First-principles data

Task: estimate the DFT-PBEsol result for the (101) surface of θ-Al2Cu [I4/mcm] (7.6 Å film) (remark: doubtful: it includes the strain energy of another functional's geometry).
Answer: surface energy 1.5 J/m²

Q: What does PET-OMat-S (machine-learned potential) give for La_Ba in BaMg2Bi2 [P-3m1, #164] (on 1 of 6 sublattice sites)?
A: The substitution energy is 0.4 eV.

Q: What does DFT-PBEsol give for TiAgAl2 [P4/mmm, #123] (remark: without LO-TO splitting)?
A: The highest zone-center phonon is 293 cm⁻¹.

Q: What does MACE-MPA-0+D3(BJ) (machine-learned potential) give for Zn5HgS6 [Pm]?
A: The bulk modulus is 74 GPa.

Task: estimate the rev-vdW-DF2 result for the rock salt TiN(001) surface (slab thickness = 6.4 Å) (remark: doubtful: it includes the strain energy of another functional's geometry).
Answer: surface energy 1.7 J/m²

Q: What does DFT (LDA) give for YRh2Si2 [I4/mmm, #139]?
A: The density of states within about 0.2 eV of the Fermi level is 0.459 states/eV per atom.

Q: What does rev-vdW-DF2 give for a sheet of 2H-WTe2 [P63/mmc, #194] (number of layers: 2)?
A: The cleavage energy is 0.4 J/m².

Q: What does DFT-PBEsol give for CsSrI2Cl [Pm, #6] (remark: doubtful)?
A: The hole mass (harmonic mean over directions) is 1.329 m_e.